Computed values

Mg5CdHfO8 (Immm) | r2SCAN+D3(BJ) (remark: doubtful) | directional harmonic mean hole mass ⟨1/m$_h$*⟩⁻¹ 1.541 mₑ
tetragonal Sr$_3$PbO$_4$ (I4mm) | HSE06 | directional harmonic mean hole mass ⟨1/m$_h$*⟩⁻¹ 0.395 mₑ
rhombohedral AgYTe$_2$ (R3m) | r2SCAN+SOC | directional harmonic mean hole mass ⟨1/m$_h$*⟩⁻¹ 0.353 mₑ
tetragonal CsCaP (P4/nmm) | optB88-vdW | directional harmonic mean hole mass ⟨1/m$_h$*⟩⁻¹ 1.154 mₑ | Hill shear modulus 13.55 GPa | VRH Young's modulus 34.73 GPa | elastic modulus C$_{11}$ 52.30 GPa | elastic modulus C$_{12}$ 11.41 GPa
monoclinic Rh$_2$Bi$_2$SeS (P2$_1$) | r2SCAN+SOC (remark: doubtful) | directional harmonic mean hole mass ⟨1/m$_h$*⟩⁻¹ 0.369 mₑ
La2CdPbO4Br2 (Amm2) | SG4 (remark: doubtful) | directional harmonic mean hole mass ⟨1/m$_h$*⟩⁻¹ 1.707 mₑ
tetragonal CuScCl$_4$ (I-4) | vdW-DF3-opt2 (remark: doubtful) | directional harmonic mean hole mass ⟨1/m$_h$*⟩⁻¹ 4.933 mₑ
Li2HgSiS2Se2 (C2) | r2SCAN | directional harmonic mean hole mass ⟨1/m$_h$*⟩⁻¹ 1.304 mₑ
orthorhombic Pb$_3$ZnSe$_2$Te$_2$ (Amm2) | r2SCAN+rVV10 | directional harmonic mean hole mass ⟨1/m$_h$*⟩⁻¹ 0.336 mₑ
Hf2N2Se (Immm) | r2SCAN+D3(BJ) | directional harmonic mean hole mass ⟨1/m$_h$*⟩⁻¹ 0.389 mₑ | relative energy vs. the P63/mmc polymorph 58.74 meV per atom
cubic NaMoGa$_2$F$_6$ (Fm-3m) | r2SCAN+rVV10 (remark: doubtful) | directional harmonic mean hole mass ⟨1/m$_h$*⟩⁻¹ 6.810 mₑ
tetragonal Li$_2$ZnSnTe$_4$ (I-42m) | r2SCAN | directional harmonic mean hole mass ⟨1/m$_h$*⟩⁻¹ 0.352 mₑ
tetragonal CuZnHgBS$_4$ (I-4) | LDA | directional harmonic mean hole mass ⟨1/m$_h$*⟩⁻¹ 0.607 mₑ | maximum phonon frequency at Γ (simulation cell) 662.0 cm⁻¹
monoclinic Tl$_2$Ga$_3$P$_3$S$_3$ (Pm) | r2SCAN | directional harmonic mean hole mass ⟨1/m$_h$*⟩⁻¹ 1.116 mₑ
Cd4SSeTe2 (R3m, #160) | r2SCAN+rVV10 | directional harmonic mean hole mass ⟨1/m$_h$*⟩⁻¹ 0.220 mₑ
Ba2Mg2TeSe3 (Pm) | TASK (remark: doubtful) | directional harmonic mean hole mass ⟨1/m$_h$*⟩⁻¹ 0.476 mₑ
Li4SrSb2 (R-3m) | r2SCAN+rVV10 | directional harmonic mean hole mass ⟨1/m$_h$*⟩⁻¹ 0.320 mₑ
Li2SrO2 (P-3m1) | mBEEF | directional harmonic mean hole mass ⟨1/m$_h$*⟩⁻¹ 1.168 mₑ
tetragonal ZnBeSi$_2$As$_4$ (I-4) | TASK | directional harmonic mean hole mass ⟨1/m$_h$*⟩⁻¹ 0.236 mₑ
trigonal ordered In$_{0.5}$Al$_{0.5}$N (P3m1), uniaxial strain ε = +1.5% along [0001] | LAK | directional harmonic mean hole mass ⟨1/m$_h$*⟩⁻¹ 0.533 mₑ | total energy per atom referenced to zero strain 2.716 meV per atom | σ$_{uniaxial}$ (tensile > 0) 4.675 GPa
orthorhombic SnPbSi$_2$O$_8$ (Cmm2) | r2SCAN | directional harmonic mean hole mass ⟨1/m$_h$*⟩⁻¹ 1.679 mₑ
monoclinic Ba$_4$Zn$_2$AsP$_3$ (Cm) | PBEsol | directional harmonic mean hole mass ⟨1/m$_h$*⟩⁻¹ 0.468 mₑ | Hill shear modulus 21.55 GPa | VRH Young's modulus 55.67 GPa | maximum phonon frequency at Γ (simulation cell) 271.4 cm⁻¹ | E$_{mix}$ (ref. Ba$_2$ZnAs$_2$ and Ba$_2$ZnP$_2$, both Ibam) 1.760 meV per atom | Poisson's ratio (Hill) 0.291
triclinic ordered CaBr$_{3.5}$Cl$_{0.5}$ (P1) | optB88-vdW | directional harmonic mean hole mass ⟨1/m$_h$*⟩⁻¹ 2.085 mₑ | E$_{mix}$ (ref. CaCl$_4$ and CaBr$_4$, both P-1) 22.14 meV per atom
cubic Ba$_2$HfPtO$_6$ (Fm-3m) | r2SCAN-L (remark: doubtful) | directional harmonic mean hole mass ⟨1/m$_h$*⟩⁻¹ 2.051 mₑ